{"formula": "a shorted capacitor of polar (Pca21) HfO2 (001) between W(110) electrodes", "case": "8 cation planes thick, bcc W strained to fit the film, abrupt single-domain model, polarization counted from cubic fluorite, with 1/2 H added for each outermost cation at its top interface, polarized toward the top interface", "xc": "RPBE on r²SCAN+rVV10 geometries", "remark": "the same calculation in HSE06 missed its lab check", "Φn (P pointing away from the interface) [eV]": 1.71, "Φn (P pointing toward the interface) [eV]": 2.03, "p-type SBH (polarization away from the interface) [eV]": 2.86, "φBp at the interface where P points from the film into the electrode [eV]": 2.54}
{"formula": "tetragonal (P4mm) KNbO3(001) sandwiched between short-circuited Au(001) electrodes", "case": "monodomain ferroelectric of 16 cation planes, NbO2 facing the bottom electrode and KO the top, fcc Au epitaxially strained to it, atomically sharp interfaces, up-polarized after the down state reversed spontaneously", "xc": "HSE06 band edges on the r²SCAN+rVV10 line-up", "remark": "this method missed its lab check; sensitive to the k-mesh; a band edge is near the Fermi level in r2SCAN+rVV10, so carriers may spill into the film", "Φn (P pointing away from the interface) [eV]": 0.43, "Φn (P pointing toward the interface) [eV]": 1.71, "p-type SBH (polarization away from the interface) [eV]": 2.49, "φBp at the interface where P points from the film into the electrode [eV]": 1.21}
{"formula": "wurtzite Al0.67Sc0.33N(0001) film sandwiched between Ti-terminated TiN(111) electrodes under short-circuit conditions", "case": "N = 8 cation planes, zigzag-chain ordered alloy, rock-salt TiN electrodes strained to the film, abrupt, single domain, Mo monolayer in place of the first-plane electrode metal at the top interface, polarization pointing away from the bottom interface", "xc": "PBEsol on r²SCAN+rVV10 geometries", "remark": "the same calculation in HSE06 missed its lab check; the electrode is strained by up to 5.6%", "Φn (P pointing away from the interface) [eV]": 0.51, "Φn (P pointing toward the interface) [eV]": 1.40, "p-type SBH (polarization away from the interface) [eV]": 2.38, "φBp at the interface where P points from the film into the electrode [eV]": 1.48}
{"formula": "a shorted capacitor of polar (Pca21) Hf0.5Zr0.5O2 (001) between Ti-ended TiN(111) electrodes", "case": "8 cation planes thick, ordered alloy, rock-salt TiN strained to fit the film, abrupt single-domain model, polarization counted from cubic fluorite, with 1 O removed for each outermost cation at its top interface, polarized away from the top interface", "xc": "r²SCAN+rVV10", "remark": "the same calculation in HSE06 missed its lab check; the film became distorted at an interface", "Φn (P pointing toward the interface) [eV]": 0.43}
{"formula": "shorted capacitor of wurtzite Al0.67Sc0.33N (0001) on Pt(111) and under Zr-ended ZrN(111)", "case": "8 cation planes thick, ordered alloy with zigzag chains of the rarer cation, fcc Pt and rock-salt ZrN strained to fit the film, abrupt single-domain model, polarized away from the top interface", "xc": "TASK on r²SCAN+rVV10 geometries", "remark": "the same calculation in HSE06 missed its lab check", "Φn (P pointing away from the interface) [eV]": 1.28, "Φn (P pointing toward the interface) [eV]": 2.75, "p-type SBH (polarization away from the interface) [eV]": 2.76, "φBp at the interface where P points from the film into the electrode [eV]": 1.29}
{"formula": "short-circuited Pt(111)/wurtzite AlN(0001)/Pt(111) capacitor", "case": "8 cation planes thick, fcc Pt strained to fit the film, abrupt single-domain model, with 2/3 N added for each outermost cation at its top interface, polarized away from the top interface", "xc": "RPBE on r²SCAN+rVV10 geometries", "remark": "the same calculation in HSE06 missed its lab check; an electrode reconstructed", "Φn (P pointing away from the interface) [eV]": 3.36, "Φn (P pointing toward the interface) [eV]": 3.05, "p-type SBH (polarization away from the interface) [eV]": 0.97, "φBp at the interface where P points from the film into the electrode [eV]": 1.28}
{"formula": "polar Pca2_1 HfO2(001) slab between the Ti faces of two TiN(111) electrodes shorted together", "case": "8 cation planes thick, rock-salt TiN strained to fit the film, abrupt single-domain model, polarization counted from cubic fluorite, with 1/2 O removed and 1/2 F added for each outermost cation at its top interface, polarized away from the top interface", "xc": "LDA on r²SCAN+rVV10 geometries", "remark": "the same calculation in HSE06 missed its lab check", "Φn (P pointing away from the interface) [eV]": 1.07, "Φn (P pointing toward the interface) [eV]": 1.06, "p-type SBH (polarization away from the interface) [eV]": 3.23, "φBp at the interface where P points from the film into the electrode [eV]": 3.24}
{"formula": "short-circuited V(111)/ZrO2(111)/V(111) capacitor with the film in the ferroelectric Pca2_1 phase", "case": "monodomain film of 6 cation layers, body-centered cubic vanadium strained to match it, abrupt interfaces, cubic fluorite as the nonpolar reference", "xc": "spin-polarized r²SCAN+rVV10 on geometries relaxed without spin", "remark": "the same calculation in HSE06 missed its lab check; an electrode reconstructed", "Φn (P pointing away from the interface) [eV]": 0.80, "Φn (P pointing toward the interface) [eV]": 1.00, "p-type SBH (polarization away from the interface) [eV]": 3.56, "φBp at the interface where P points from the film into the electrode [eV]": 3.37}
{"formula": "short-circuited Re(0001)/ZrO2(111)/Re(0001) capacitor with a polar Pca2_1 film", "case": "thickness 6 cation layers, hcp-Re strained to the film's in-plane lattice, single domain, abrupt interfaces, cubic fluorite as the polarization reference", "xc": "RPBE on r²SCAN+rVV10 geometries", "remark": "the same calculation in HSE06 missed its lab check", "Φn (P pointing away from the interface) [eV]": 1.22, "Φn (P pointing toward the interface) [eV]": 1.04, "p-type SBH (polarization away from the interface) [eV]": 2.70, "φBp at the interface where P points from the film into the electrode [eV]": 2.88}
{"formula": "a shorted capacitor of polar (Pca21) ZrO2 (111) between Ru(0001) electrodes", "case": "6 cation planes thick, hcp Ru strained to fit the film, abrupt single-domain model, polarization counted from cubic fluorite, with 1/2 O added and 1/2 H added for each outermost cation at its top interface, polarized away from the top interface", "xc": "LDA on r²SCAN+rVV10 geometries", "remark": "the same calculation in HSE06 missed its lab check", "Φn (P pointing away from the interface) [eV]": 1.63, "Φn (P pointing toward the interface) [eV]": 1.58, "p-type SBH (polarization away from the interface) [eV]": 2.15, "φBp at the interface where P points from the film into the electrode [eV]": 2.20}
{"formula": "short-circuited Ru(0001)/HfO2(111)/Ru(0001) capacitor with a polar Pca2_1 film", "case": "6 cation planes thick, hcp Ru strained to fit the film, abrupt single-domain model, polarization counted from cubic fluorite, with 1 O removed for each outermost cation at its top interface, polarized away from the top interface", "xc": "RPBE on r²SCAN+rVV10 geometries", "remark": "the same calculation in HSE06 missed its lab check", "Φn (P pointing away from the interface) [eV]": 1.74, "Φn (P pointing toward the interface) [eV]": 2.13, "p-type SBH (polarization away from the interface) [eV]": 2.82, "φBp at the interface where P points from the film into the electrode [eV]": 2.43}
{"formula": "a shorted capacitor of tetragonal (P4mm) PbZr0.5Ti0.5O3 (001) between Ni(001) electrodes", "case": "16 cation planes thick, ending in (Zr,Ti)O2 below and PbO above, ordered alloy, fcc Ni strained to fit the film, single domain, polarized away from the top interface", "xc": "PBEsol with a finer k-mesh on r²SCAN+rVV10 geometries", "remark": "the same calculation in HSE06 missed its lab check; an interface reacted; carriers spilled into the film in r2SCAN+rVV10, so barriers and fields reflect a pinned band edge, not the interface", "Φn (P pointing away from the interface) [eV]": 0.98, "Φn (P pointing toward the interface) [eV]": -0.15, "p-type SBH (polarization away from the interface) [eV]": 1.43, "φBp at the interface where P points from the film into the electrode [eV]": 2.56}
{"formula": "short-circuited W(110)/Hf0.5Zr0.5O2(001)/W(110) capacitor with a polar Pca2_1 film", "case": "8 cation planes thick, ordered alloy, bcc W strained to fit the film, abrupt single-domain model, polarization counted from cubic fluorite, with Ti in place of all the outermost cations at its top interface, polarized toward the top interface", "xc": "LDA on r²SCAN+rVV10 geometries", "remark": "the same calculation in HSE06 missed its lab check", "Φn (P pointing toward the interface) [eV]": 1.82}
{"formula": "wurtzite Al0.67Sc0.33N(0001) capacitor with Ru(0001) electrodes under short-circuit boundary conditions", "case": "8 cation planes thick, ordered alloy with zigzag chains of the rarer cation, hcp Ru strained to fit the film, abrupt single-domain model, with 1/3 N added for each outermost cation at its top interface, polarized away from the top interface", "xc": "RPBE on r²SCAN+rVV10 geometries", "remark": "the same calculation in HSE06 missed its lab check", "Φn (P pointing away from the interface) [eV]": 1.77, "Φn (P pointing toward the interface) [eV]": 1.51, "p-type SBH (polarization away from the interface) [eV]": 1.13, "φBp at the interface where P points from the film into the electrode [eV]": 1.39}
{"formula": "a shorted capacitor of polar (Pca21) Hf0.5Zr0.5O2 (001) between Ag(110) electrodes", "case": "8 cation planes thick, ordered alloy, fcc Ag strained to fit the film, abrupt single-domain model, polarization counted from cubic fluorite", "xc": "r²SCAN+rVV10", "remark": "the same calculation in HSE06 missed its lab check; the electrode is strained by up to 6.8%; an electrode reconstructed", "Φn (P pointing away from the interface) [eV]": 2.72, "Φn (P pointing toward the interface) [eV]": 2.25, "p-type SBH (polarization away from the interface) [eV]": 1.92, "φBp at the interface where P points from the film into the electrode [eV]": 2.39}
{"formula": "a shorted capacitor of polar (Pca21) Hf0.5Zr0.5O2 (001) between Si-ended CoSi2(001) electrodes", "case": "8 cation planes thick, ordered alloy, fluorite-type CoSi2 strained to fit the film, abrupt single-domain model, polarization counted from cubic fluorite, with 1/2 O added for each outermost cation at its top interface, polarized away from the top interface", "xc": "PBEsol on r²SCAN+rVV10 geometries", "remark": "the same calculation in HSE06 missed its lab check; the electrode is strained by up to 5.1%", "Φn (P pointing away from the interface) [eV]": 2.20, "Φn (P pointing toward the interface) [eV]": 1.46, "p-type SBH (polarization away from the interface) [eV]": 1.82, "φBp at the interface where P points from the film into the electrode [eV]": 2.56}
{"formula": "short-circuited MoN(0001)/ZnO(0001)/MoN(0001) capacitor with a wurtzite film and N-terminated electrodes", "case": "single-domain film of 8 cation layers, abrupt interfaces, NiAs-type MoN coherently strained to the film", "xc": "LDA on r²SCAN+rVV10 geometries", "remark": "the same calculation in HSE06 missed its lab check; an electrode reconstructed; carriers spilled into the film in r2SCAN+rVV10, so barriers and fields reflect a pinned band edge, not the interface", "Φn (P pointing away from the interface) [eV]": 0.98, "Φn (P pointing toward the interface) [eV]": 0.47, "p-type SBH (polarization away from the interface) [eV]": -0.22, "φBp at the interface where P points from the film into the electrode [eV]": 0.30}
{"formula": "polar Pca2_1 Hf0.5Zr0.5O2(001) slab between the O faces of two RuO2(100) electrodes shorted together", "case": "10 cation planes thick, ordered alloy, rutile RuO2 strained to fit the film, abrupt single-domain model, polarization counted from cubic fluorite", "xc": "RPBE on r²SCAN+rVV10 geometries", "remark": "the same calculation in HSE06 missed its lab check; sensitive to spin", "Φn (P pointing away from the interface) [eV]": 3.21, "Φn (P pointing toward the interface) [eV]": 1.73, "p-type SBH (polarization away from the interface) [eV]": 0.92, "φBp at the interface where P points from the film into the electrode [eV]": 2.40}
{"formula": "short-circuited Mo(110)/wurtzite Al0.67Sc0.33N(0001)/Mo(110) capacitor", "case": "8 cation planes thick, ordered alloy with zigzag chains of the rarer cation, bcc Mo strained to fit the film, single domain, with In in place of all the outermost cations at its top interface, polarized away from the top interface", "xc": "HSE06 band edges on the r²SCAN+rVV10 line-up", "remark": "this method missed its lab check; an interface reacted", "Φn (P pointing away from the interface) [eV]": 1.82, "Φn (P pointing toward the interface) [eV]": 1.70, "p-type SBH (polarization away from the interface) [eV]": 2.29, "φBp at the interface where P points from the film into the electrode [eV]": 2.41}
{"formula": "wurtzite Zn0.67Mg0.33O(0001) film sandwiched between V-terminated VN(111) electrodes under short-circuit conditions", "case": "film thickness 8 cation layers, ordered zigzag chains of the minor cation, B1-VN constrained to the film's in-plane lattice, one domain", "xc": "HSE06 band edges on the r²SCAN+rVV10 line-up", "remark": "this method missed its lab check; an electrode reconstructed; an interface reacted; carriers spilled into the film in r2SCAN+rVV10, so barriers and fields reflect a pinned band edge, not the interface", "Φn (P pointing away from the interface) [eV]": -0.86, "Φn (P pointing toward the interface) [eV]": 0.94, "p-type SBH (polarization away from the interface) [eV]": 4.28, "φBp at the interface where P points from the film into the electrode [eV]": 2.48}
{"formula": "MFM capacitor of tetragonal (P4mm) PbZr0.5Ti0.5O3 (001) with its Co-terminated CoAl(001) top and bottom electrodes shorted", "case": "17 cation planes thick, ending in (Zr,Ti)O2, ordered alloy, CsCl-type CoAl strained to fit the film, abrupt single-domain model", "xc": "PBEsol with a finer k-mesh on r²SCAN+rVV10 geometries", "remark": "the same calculation in HSE06 missed its lab check; sensitive to spin; a band edge is near the Fermi level in r2SCAN+rVV10, so carriers may spill into the film", "Φn (P pointing away from the interface) [eV]": 1.15, "Φn (P pointing toward the interface) [eV]": -0.01, "p-type SBH (polarization away from the interface) [eV]": 1.26, "φBp at the interface where P points from the film into the electrode [eV]": 2.42}
{"formula": "short-circuited Mo(110)/Hf0.5Zr0.5O2(001)/Mo(110) capacitor with a polar Pca2_1 film", "case": "8 cation planes thick, ordered alloy, bcc Mo strained to fit the film, single domain, polarization counted from cubic fluorite, with Ge in place of all the outermost cations at its top interface, polarized away from the top interface", "xc": "LDA on r²SCAN+rVV10 geometries", "remark": "the same calculation in HSE06 missed its lab check; an interface reacted; the film became distorted at an interface", "Φn (P pointing away from the interface) [eV]": 2.36, "Φn (P pointing toward the interface) [eV]": 1.18, "p-type SBH (polarization away from the interface) [eV]": 1.66, "φBp at the interface where P points from the film into the electrode [eV]": 2.83}
{"formula": "short-circuited Rh(111)/Hf0.5Zr0.5O2(111)/Rh(111) capacitor with the film in the ferroelectric Pca2_1 phase", "case": "6 cation planes thick, ordered alloy, fcc Rh strained to fit the film, abrupt single-domain model, polarization counted from cubic fluorite, with 1/2 H added for each outermost cation at its top interface, polarized toward the top interface", "xc": "r²SCAN+rVV10", "remark": "the same calculation in HSE06 missed its lab check", "Φn (P pointing away from the interface) [eV]": 2.07, "Φn (P pointing toward the interface) [eV]": 2.17, "p-type SBH (polarization away from the interface) [eV]": 2.53, "φBp at the interface where P points from the film into the electrode [eV]": 2.43}
{"formula": "MFM capacitor of tetragonal (P4mm) KNbO3 (001) with its Ru-terminated RuAl(001) top and bottom electrodes shorted", "case": "N = 16 cation planes, terminations NbO2 (bottom) and KO (top), RuAl electrodes, CsCl structure, in-plane lattice set by the film, sharp interfaces, single domain, P toward the top interface", "xc": "PBEsol on r²SCAN+rVV10 geometries", "remark": "the same calculation in HSE06 missed its lab check; the electrode is strained by up to 5.8%; sensitive to the k-mesh; carriers spilled into the film in r2SCAN+rVV10, so barriers and fields reflect a pinned band edge, not the interface", "Φn (P pointing away from the interface) [eV]": 0.34, "Φn (P pointing toward the interface) [eV]": -0.31, "p-type SBH (polarization away from the interface) [eV]": 1.21, "φBp at the interface where P points from the film into the electrode [eV]": 1.86}
{"formula": "polar Pca2_1 ZrO2(001) slab between the Ti faces of two TiN(111) electrodes shorted together", "case": "8 cation planes thick, rock-salt TiN strained to fit the film, abrupt single-domain model, polarization counted from cubic fluorite, with 1/2 O added and 1/2 H added for each outermost cation at its top interface, polarized toward the top interface", "xc": "PBEsol with a finer k-mesh on r²SCAN+rVV10 geometries", "remark": "the same calculation in HSE06 missed its lab check", "Φn (P pointing away from the interface) [eV]": 0.72, "Φn (P pointing toward the interface) [eV]": 0.59, "p-type SBH (polarization away from the interface) [eV]": 3.16, "φBp at the interface where P points from the film into the electrode [eV]": 3.29}
{"formula": "a shorted capacitor of wurtzite Al0.67Sc0.33N (0001) on Pt(111) and under W(110)", "case": "8 cation planes thick, ordered alloy with zigzag chains of the rarer cation, fcc Pt and bcc W strained to fit the film, abrupt single-domain model, polarized toward the top interface", "xc": "RPBE on r²SCAN+rVV10 geometries", "remark": "the same calculation in HSE06 missed its lab check; an electrode reconstructed", "Φn (P pointing away from the interface) [eV]": 1.60, "Φn (P pointing toward the interface) [eV]": 1.28, "p-type SBH (polarization away from the interface) [eV]": 1.28, "φBp at the interface where P points from the film into the electrode [eV]": 1.60}
{"formula": "shorted capacitor of wurtzite Al0.67Sc0.33N (0001) on Mo(110) and under Ti-ended TiN(111)", "case": "8 cation planes thick, ordered alloy with zigzag chains of the rarer cation, bcc Mo and rock-salt TiN strained to fit the film, abrupt single-domain model, polarized toward the top interface", "xc": "LDA on r²SCAN+rVV10 geometries", "remark": "the same calculation in HSE06 missed its lab check; the top electrode is strained by up to 5.6%", "Φn (P pointing away from the interface) [eV]": 0.85, "Φn (P pointing toward the interface) [eV]": 1.44, "p-type SBH (polarization away from the interface) [eV]": 2.02, "φBp at the interface where P points from the film into the electrode [eV]": 1.42}
{"formula": "short-circuited Cu(001)/Hf0.5Zr0.5O2(001)/Cu(001) capacitor with the film in the ferroelectric Pca2_1 phase", "case": "8-cation-layer film, cation-ordered, fcc Cu electrodes strained to the film's lattice, monodomain, sharp interfaces, polarization referenced to the cubic fluorite phase", "xc": "self-consistent HSE06 on r²SCAN+rVV10 geometries", "remark": "the same calculation in HSE06 missed its lab check; a hybrid is unreliable in the metal", "Φn (P pointing away from the interface) [eV]": 2.13, "Φn (P pointing toward the interface) [eV]": 2.45, "p-type SBH (polarization away from the interface) [eV]": 3.63, "φBp at the interface where P points from the film into the electrode [eV]": 3.31}
{"formula": "short-circuited Ru(0001)/Hf0.5Zr0.5O2(111)/Ru(0001) capacitor with a polar Pca2_1 film", "case": "6 cation planes thick, ordered alloy, hcp Ru strained to fit the film, single domain, polarization counted from cubic fluorite, with Ga in place of all the outermost cations and 1/2 O removed for each outermost cation at its top interface, polarized away from the top interface", "xc": "r²SCAN+rVV10", "remark": "the same calculation in HSE06 missed its lab check", "Φn (P pointing away from the interface) [eV]": 2.21, "Φn (P pointing toward the interface) [eV]": 2.03, "p-type SBH (polarization away from the interface) [eV]": 2.30, "φBp at the interface where P points from the film into the electrode [eV]": 2.48}
{"formula": "a shorted capacitor of wurtzite GaN (0001) between MoO2-ended SrMoO3(001) electrodes", "case": "8 cation planes thick, cubic perovskite SrMoO3 strained to fit the film, abrupt single-domain model", "xc": "RPBE on r²SCAN+rVV10 geometries", "remark": "the same calculation in HSE06 missed its lab check; a band edge is near the Fermi level in r2SCAN+rVV10, so carriers may spill into the film; in GaN, electron barriers came out too high and hole barriers too low", "Φn (P pointing away from the interface) [eV]": 1.28, "Φn (P pointing toward the interface) [eV]": 0.15, "p-type SBH (polarization away from the interface) [eV]": 0.76, "φBp at the interface where P points from the film into the electrode [eV]": 1.88}
{"formula": "short-circuited V(110)/wurtzite GaN(0001)/V(110) capacitor", "case": "8 cation planes, bcc V electrodes strained to the film, single domain", "xc": "r²SCAN+rVV10", "remark": "the same calculation in HSE06 missed its lab check; an interface reacted; a band edge is near the Fermi level in r2SCAN+rVV10, so carriers may spill into the film; in GaN, electron barriers came out too high and hole barriers too low", "Φn (P pointing away from the interface) [eV]": 0.01, "Φn (P pointing toward the interface) [eV]": 1.20, "p-type SBH (polarization away from the interface) [eV]": 2.28, "φBp at the interface where P points from the film into the electrode [eV]": 1.09}
{"formula": "tetragonal-phase (P4mm) BaTiO3 (001) capacitor with a SrO-ended SrRuO3(001) lower electrode and an Al(001) upper electrode, shorted", "case": "17 cation planes with TiO2 terminal layers, cubic perovskite SrRuO3 plus fcc Al taking the film's in-plane lattice constant, abrupt single-domain, negative polarization bound charge at the top interface", "xc": "PBEsol on r²SCAN+rVV10 geometries", "remark": "the same calculation in HSE06 missed its lab check; an electrode reconstructed; sensitive to spin; carriers spilled into the film in r2SCAN+rVV10, so barriers and fields reflect a pinned band edge, not the interface", "Φn (P pointing away from the interface) [eV]": -0.30, "Φn (P pointing toward the interface) [eV]": 0.04, "p-type SBH (polarization away from the interface) [eV]": 2.13, "φBp at the interface where P points from the film into the electrode [eV]": 1.79}